DFT results

crystal; system; theory; remark; result
Ni(iPr-amd)2(ads) → Ni(CH₃CH(CH₃)NC(CH₃)NC(CH₃)CH₃)(iPr-amd)(ads) + H(ads) on CH₃CH(CH₂)CH₃-precovered (1.8 per nm²) Al/Ni-terminated NiAl(110); 1.64 nm² cell, iPr-amd: N,N'-diisopropylacetamidinate; r2SCAN+rVV10//rev-vdW-DF2; "the same calculation in rev-vdW-DF2 missed its lab check on clean surfaces' barriers; any barrier to entering the layer is left out"; transition-state energy relative to the gas-phase reactant -0.52 eV
an extra Cl atom in amorphous Mo2C; mean over cells, without zero-point energy; RPBE on rescaled r2SCAN geometries; "not checked against measurements; an unconverged hop may be higher; for H in metallic glasses such barriers are mostly above the measured ones; a learned potential made the glass"; permeability activation energy EΦ per atom referenced to Cl₂(g) 4.56 eV
AlN; (S_N + V_Al) complex, charge 0, spin 1, about Cs symmetry, nucleus: Al with 4 N at 1.88 to 1.89 Å, 1.89 Å from the atom with the most spin, mean of 2 alike; r2SCAN on HSE06 geometries; the isotropic part lacks core polarization; "isotropic hyperfine parameter a for ²⁷Al -13.2 MHz; ²⁷Al dipolar hyperfine coupling b (A∥ = a_iso + 2b) 0.54 MHz"
α-cristobalite SiO2(101) with 4.9 single silanols per nm²; band of the Hf-O stretch of O bonded to Hf and Y (one mode per cell) at the reacting site after the step Y-O-H* + HfCl4 → Y-O-HfCl3* + HCl (earlier: YCp3 binds at O-H and loses Cp as CpH, then H2O replaces the grafted group's Cp with OH, releasing CpH (twice)), 1.6 nm² cell; r2SCAN+rVV10; "not checked against measurements; one OH had gained or lost an atom beforehand, which the equation doesn't show; the product may have lower forms"; IR intensity per cell with the field normal to the surface 110 km/mol